Simulation summary

zinc blende Si0.5Ge0.5 (F-43m), pair made of a Si-site vacancy and a B-for-Si substitution, an ordered alloy, charge 0, spin 1/2, about Cs symmetry, nucleus: Si with 4 Ge at 2.41 Å, 6.1 Å from the atom with the most spin / r²SCAN on HSE06 geometries (remark: the isotropic part lacks core polarization) / ²⁹Si isotropic hyperfine coupling constant -11.5 MHz / axial component b of the ²⁹Si hyperfine tensor (A∥ = a + 2b) -1.77 MHz
Ru (P63/mmc), diffusion of interstitial C / RPBE on rescaled r²SCAN geometries (remark: the same calculation in r2SCAN missed its lab check on diffusivities) / E_m along [001] (no ZPE) 1.41 eV / E_m along [001] (incl. r2SCAN ZPE) 1.40 eV
surface reaction Mo(NH)F(ads) + H(ads) → Mo(NH)(ads) + HF(ads) on Mo/N-terminated β-Mo2N(001) / RPBE//rev-vdW-DF2 (remark: this method puts whole depositions too far uphill; the program warned about an electronic state) / reaction energy relative to isolated adsorbed species, without coadsorbate interactions 2.37 eV
4H-SiC, pair made of a C-site vacancy and a Mg-for-Si substitution, Si_h–C_k site pair, total magnetization 1 μ_B (q = +1) and 0 μ_B (q = 0) / hybrid DFT (HSE06) (remark: such values missed their lab check) / structural relaxation energy of the q = +1 state from the atomic positions of the q = 0 state 0.34 eV / Huang-Rhys parameter for charge state +1, from the relaxed geometry of charge state 0 5.4 / effective phonon energy ħΩ in charge state +1, along the +1/0 configuration coordinate 53 meV / structural relaxation energy of the q = 0 state from the atomic positions of the q = +1 state 0.41 eV / Huang-Rhys parameter for charge state 0, from the relaxed geometry of charge state +1 6.1 / effective phonon energy ħΩ in charge state 0, along the +1/0 configuration coordinate 60 meV
(001) TiO2/ZrO2 SL (anatase), 3 and 1 cation planes in turn, stress-free, space group P21, the ideal anatase cell's axes a ≤ b / DFT (LDA) (remark: not checked against measurements) / mean polar off-centring of titanium along the a axis 0.010 Å / mean polar off-centring of titanium along the b axis 0.010 Å / average polar shift of Ti in the c direction 0.000 Å
Cu(111) (clean surface), Br atom (bonded to 3 Cu of the surface) of adsorbed atomic Br, coverage 1.14 × 10¹⁴ cm⁻² / r²SCAN on r²SCAN+rVV10 geometries / net Bader charge of the bromine atom in the ground state -0.45 e / atoms-in-molecules (AIM) charge on Br with the core vacancy present and its charge counted 0.02 e / adsorbate Bader electron gain in the core-hole state (overstates charge transfer) 0.54
h-ZrRuAs, r2SCAN-optimized geometry / r²SCAN + spin-orbit coupling / (ρ₀λ)_a, constant mean free path 35.8 ×10⁻¹⁶ Ω m² / resistivity–mean free path product for transport along c, constant-λ approximation 8.00 ×10⁻¹⁶ Ω m² / ratio λ/⟨σ⟩ of mean free path to direction-averaged conductivity (constant λ) 16.6 ×10⁻¹⁶ Ω m²
gaseous RuH⁺, quintet, cation of: ruthenium monohydride / r²SCAN-D4//ωB97X-D3(BJ) (remark: a ground state's spin is unsure) / E_el(S = 1) − E_el(S = 2) 0.15 eV